Task: estimate the r2SCANh result for In4P3Sb in P-43m.
Answer: calculated minimum direct energy gap 0.776 eV

Q: What does PET-OMat-S (machine-learned potential) give for ordered Mg$_{0.4}$Zn$_{0.6}$S$_{0.8}$Se$_{0.2}$ in Imm2, No. 44?
A: The bulk modulus K is 60 GPa.

Task: estimate the sX-LDA result for La$_3$GaO in Pm$\bar{3}$m, No. 221.
Answer: DOS near E$_F$ (about ±0.2 eV) 0.375 states/eV per atom

Task: estimate the rVV10 result for Sr$_3$Bi$_2$Se$_6$ in R$\bar{3}$m, No. 166 (-0.5% uniaxial strain along [1-100]) (remark: without LO-TO splitting).
Answer: highest Γ-point phonon frequency 191 cm^-1

Q: What does GGA-PBEsol give for Y$_2$CN$_2$O$_2$ in P6$_3$/mmc, No. 194 (+2.25% uniaxial strain along [0001], other dimensions held)?
A: The calculated minimum direct energy gap is 3.939 eV.

Q: What does HSE give for Ti2PtSi2 in Immm?
A: The enthalpy of formation is -0.9 eV atom⁻¹.

Q: What does HISS give for KMgCuS$_2$ in P2/c, No. 13?
A: The calculated bandgap is 4.2 eV.

Task: estimate the SevenNet-0 (machine-learned potential) result for MoCu$_2$ in I4/mmm, No. 139.
Answer: atomic volume 13 Å3/atom

Q: What does SevenNet-0 (machine-learned potential) give for PbMgSSe in C2/m, No. 12?
A: The lowest optical-branch frequency at the BZ center (negative for an imaginary mode) is 44.69 cm^-1.

Q: What does LDA give for Li$_4$AgCl$_5$ in R$\bar{3}$m, No. 166?
A: The enthalpy of formation is -1.7 eV atom⁻¹.

Task: estimate the EAM (force field) result for Ti2AuNiAl2 in P-6m2.
Answer: lowest optical-branch frequency at the BZ center (negative for an imaginary mode) -34.95 cm^-1

Q: What does GGA-PBEsol give for Ga$_4$Pb in I4/m, No. 87 (remark: doubtful)?
A: The DOS near E$_F$ (about ±0.2 eV) is 0.402 states/eV per atom.

Q: What does MACE-MPA-0 (machine-learned potential) give for ZrRhCuSn in F$\bar{4}$3m, No. 216?
A: The bulk modulus K is 159 GPa.

Task: estimate the GGA-PBEsol result for ordered PdNi$_2$Zn$_{0.5}$Cd$_{2.5}$ in I4/mmm, No. 139.
Answer: enthalpy of formation -0.1 eV atom⁻¹

Task: estimate the r2SCAN-L result for rock-salt tantalum(IV) carbide in Fm$\bar{3}$m, No. 225 (+0.75% shear strain between [001] and [110]).
Answer: DOS near E$_F$ (about ±0.2 eV) 0.319 states/eV per atom, mean Fermi velocity ⟨v$_F$⟩ 9.359 10⁵ m/s, strain energy per atom 0.352 meV atom⁻¹ and shear stress 1.410 GPa

Task: estimate the N12 result for Cd4ZnSe5 in I-4m2.
Answer: lowest optical-branch frequency at the BZ center (negative for an imaginary mode) -53.07 cm^-1

Task: estimate the HSE12s result for TiCoAg in I4mm, No. 107 (remark: doubtful: differences from other cells or methods may come from unequal k-meshes, smearings or other settings; without LO-TO splitting).
Answer: highest Γ-point phonon frequency 271 cm^-1

Q: What does WC give for Lu2Pd2Si in Immm (remark: doubtful)?
A: The DOS near E$_F$ (about ±0.2 eV) is 0.624 states/eV per atom.

Q: What does GGA-PBEsol give for K$_2$Ag$_2$TiSe$_4$ in C222, No. 21?
A: The Debye temperature from elastic constants is 166.5 K.

Task: estimate the AM05 result for Be4Se3O in P-43m.
Answer: calculated bandgap 1.5 eV

Q: What does HSE give for LaNi$_2$Ag$_3$ in P6/mmm, No. 191?
A: The DOS near E$_F$ (about ±0.2 eV) is 0.299 states/eV per atom.

Task: estimate the SevenNet-l3i5 (machine-learned potential) result for Pt$_5$ZnSe in P4/mmm, No. 123.
Answer: G$_{Hill}$ 42.16 GPa, Hill-averaged Young's modulus 117.3 GPa, stiffness matrix element C11 234.8 GPa, stiffness matrix element C12 158.5 GPa, stiffness matrix element C13 153.1 GPa and stiffness matrix element C33 215.1 GPa

Q: What does GGA-PBEsol give for Mg$_2$ScAg in F$\bar{4}$3m, No. 216?
A: The intrinsic resistivity at 300 K is 20 uOhm cm.

Task: estimate the r2SCANh result for TiGe$_2$O$_6$ in P$\bar{3}$1m, No. 162.
Answer: calculated minimum direct energy gap 3.786 eV